Calculated properties

The B–Mg complex (B_C–Mg_Si) in 4H-silicon carbide (most stable configuration of each charge state) was studied in DFT-r2SCAN (remark: not checked against measurements), where its ΔV_rel (q = -2, EF = EV) equals 12.4 Å³, its relaxation volume at charge -2, Fermi level at the bottom of the conduction band equals 11.7 Å³, its biaxial strain coefficient of the formation energy ((001) plane, tensile strain positive) in charge state -2, Fermi energy at the valence-band maximum equals -354 meV/% and its formation energy change per unit tensile strain under [100] uniaxial stress, q = -2, EF at the valence band maximum equals -141 meV/%. Interstitial Mo (Moᵢ) in theta-alumina (most stable configuration on the diffusion path) was studied in DFT-HSE06 (remark: a rival form or path lies close; not checked against measurements), where its ΔV_rel (q = +2, EF = EV) equals 15.2 Å³ and its relaxation volume at charge +2, Fermi level at the bottom of the conduction band equals 29.8 Å³. Si on Al's site next to Si on Al's site in zinc-blende AlAs (space group F-43m) (in its lowest form at each charge) was studied in DFT-HSE06 (remark: the pair may not be bound; not checked against measurements), where its ΔV_rel (q = +2, EF = EV) equals -7.6 Å³, its relaxation volume at charge +2, Fermi level at the bottom of the conduction band equals -14.5 Å³, its lowest (most negative or least positive) strain derivative of the formation energy among defect orientations, (001) biaxial tension, charge state +2, Fermi level at the valence band maximum equals 35 meV/%, its max. slope of formation energy vs. (001) biaxial tensile strain across orientational variants of the defect, q = +2, EF = VBM equals 42 meV/%, its rate of change of the formation energy with uniaxial-stress tensile strain along [110], q = +2, Fermi energy at the valence band edge, lowest value over orientations equals 17 meV/% and its max. dE_f/dε over orientations (uniaxial stress ∥ [110], tensile ε > 0, q = +2, EF = E_VBM) equals 22 meV/%. Mg on Sc's site next to a vacancy of O in cubic Sc2O3 (space group Ia-3) (in its lowest form at each charge) was studied in DFT-r2SCAN (remark: not checked against measurements), where its ΔV_rel (q = -1, EF = EV) equals -0.7 Å³, its relaxation volume at charge -1, Fermi level at the bottom of the conduction band equals -2.0 Å³, its lowest (most negative or least positive) strain derivative of the formation energy among defect orientations, (001) biaxial tension, charge state -1, Fermi level at the valence band maximum equals 2 meV/%, its max. slope of formation energy vs. (001) biaxial tensile strain across orientational variants of the defect, q = -1, EF = VBM equals 20 meV/%, its rate of change of the formation energy with uniaxial-stress tensile strain along [110], q = -1, Fermi energy at the valence band edge, lowest value over orientations equals -3 meV/% and its max. dE_f/dε over orientations (uniaxial stress ∥ [110], tensile ε > 0, q = -1, EF = E_VBM) equals 14 meV/%. The Be–Be complex (Be_Ga–Beᵢ) in GaN (gallium nitride) (most stable configuration of each charge state) was studied in DFT-r2SCAN (remark: not checked against measurements), where its ΔV_rel (q = +1, EF = EV) equals -1.3 Å³, its relaxation volume at charge +1, Fermi level at the bottom of the conduction band equals 4.4 Å³, its biaxial strain coefficient of the formation energy ((001) plane, tensile strain positive) in charge state +1, Fermi energy at the valence-band maximum equals 5 meV/%, its rate of change of the formation energy with uniaxial-stress tensile strain along [100], q = +1, Fermi energy at the valence band edge, lowest value over orientations equals -11 meV/% and its max. dE_f/dε over orientations (uniaxial stress ∥ [100], tensile ε > 0, q = +1, EF = E_VBM) equals 27 meV/%. The Ca–Hf complex (Ca_Y–Hf_Y) in bixbyite yttrium oxide (most stable configuration of each charge state) was studied in DD-r2SCAN (remark: not checked against measurements), where its ΔV_rel (q = +1, EF = EV) equals -4.7 Å³ and its relaxation volume at charge +1, Fermi level at the bottom of the conduction band equals 0.0 Å³. Si on Al's site next to Zr on Al's site in wurtzite AlN (space group P63mc) (in its lowest form at each charge) was studied in DFT-r2SCAN (remark: not checked against measurements), where its relaxation volume in charge state 0 equals 7.3 Å³, its rate of change of formation energy with (001) in-plane biaxial tensile strain at charge 0 equals -222 meV/%, its minimum ∂E_form/∂ε over orientations, uniaxial tension along [100] with lateral relaxation, charge state 0 equals -104 meV/% and its highest slope of formation energy vs. tensile strain among defect orientations, uniaxial stress along [100], charge 0 equals -59 meV/%. La on Hf's site next to Mg on Hf's site in HfO2 (space group Pca21) (in its lowest form at each charge) was studied in DD-r2SCAN (remark: the pair may not be bound; not checked against measurements), where its ΔV_rel (q = -3, EF = EV) equals 16.3 Å³, its relaxation volume at charge -3, Fermi level at the bottom of the conduction band equals 10.9 Å³, its biaxial strain coefficient of the formation energy ((001) plane, tensile strain positive) in charge state -3, Fermi energy at the valence-band maximum equals -300 meV/% and its formation energy change per unit tensile strain under [100] uniaxial stress, q = -3, EF at the valence band maximum equals -13 meV/%. Within DFT-r2SCAN, the Be–Zn complex (Be_Ga–Zn_Ga) in β-gallium oxide (space group C2/m) (most stable configuration of each charge state) (remark: not checked against measurements) is found to have a ΔV_rel (q = -1, EF = EV) of -3.7 Å³ and a relaxation volume at charge -1, Fermi level at the bottom of the conduction band of -10.9 Å³. The C–Sr complex (C_O–Sr_Zr) in monoclinic zirconia (most stable configuration of each charge state) was studied in DD-r2SCAN (remark: not checked against measurements), where its ΔV_rel (q = -1, EF = EV) equals 17.7 Å³ and its relaxation volume at charge -1, Fermi level at the bottom of the conduction band equals 17.4 Å³. Substitutional Na on the Ga site (Na_Ga) in GaAs (gallium arsenide) (most stable configuration of each charge state) was studied in DD-r2SCAN (remark: the spin is unsure), where its relaxation volume in charge state 0 equals 13.9 Å³, its lower bound over defect orientations of the formation energy change per unit tensile biaxial strain in the (001) plane, defect charge 0 equals -102 meV/%, its upper bound over defect orientations of the formation energy change per unit tensile biaxial strain in the (001) plane, defect charge 0 equals -60 meV/%, its minimum ∂E_form/∂ε over orientations, uniaxial tension along [110] with lateral relaxation, charge state 0 equals -61 meV/% and its highest slope of formation energy vs. tensile strain among defect orientations, uniaxial stress along [110], charge 0 equals -30 meV/%. Within RPBE, Be at a substitutional site (Be_Nb) in Nb (niobium) (remark: the same calculation in PBEsol missed its lab check) is found to have a relaxation volume of -7.5 Å³, a strain derivative of the formation energy under tensile biaxial strain in the (110) plane of 40 meV/% and a strain derivative of the defect formation energy under uniaxial tension along [100] of 23 meV/%. The Hf–S complex (Hf_Si–S_O) in quartz (silica) (space group P3₂21) (most stable configuration of each charge state) was studied in DFT-HSE06 (remark: not checked against measurements), where its ΔV_rel (q = +1, EF = EV) equals 22.9 Å³ and its relaxation volume at charge +1, Fermi level at the bottom of the conduction band equals 39.7 Å³. O at a vacancy of Ni near Ni on Al's site in Ni₅Al₃ intermetallic (space group Cmmm) (replacing one 4j Al atom, with the a axis shorter than b) was studied in DFT-r2SCAN (remark: probably only metastable against splitting into two defects), where its ΔV_rel, 192-site supercell equals 0.4 Å³, its separation between the defect atom and its nearest Al neighbour equals 1.83 Å and its Bader charge on the O point-defect atom equals -1.75 e. Within DFT-r2SCAN, argon trapped by the aluminum vacancy in OsAl intermetallic (space group Pm3̄m) (Ar with 7 Al and 4 Os neighbors, one Os leaving its site to form the antisite Os_Al) (remark: rough, from a coarse k-mesh) is found to have a relaxation volume of 12.5 Å³. N migration by the interstitial mechanism in TaSi2 (space group P6222) (at the highest saddle for diffusion in three dimensions, N next to 3 Si and 1 Ta) was studied in DFT-r2SCAN (remark: rough, from a coarse k-mesh), where its relaxation volume equals 10.6 Å³.